Crystal  Symmetry  System  Theory  Remark  Result
PuOCl  P4/nmm  -  r2SCAN  doubtful  DOS within ~0.2 eV of E$_F$ 0.627 states/eV per atom; spin polarization ratio near the Fermi energy 100 %
tetragonal Pt$_5$Au$_4$ intermetallic  I4/mmm  -  vdW-DF3-opt2  -  DOS within ~0.2 eV of E$_F$ 0.780 states/eV per atom
ZrNb2Mo2  Cmcm  (001) surface, 4.7 Å film  r²SCAN+rVV10  -  DOS within ~0.2 eV of E$_F$ 1.129 states/eV per atom
(110)-oriented ThSi2-type YSi$_2$ surface  -  8.3 Å thick film  r²SCAN+SOC  -  DOS within ~0.2 eV of E$_F$ 0.408 states/eV per atom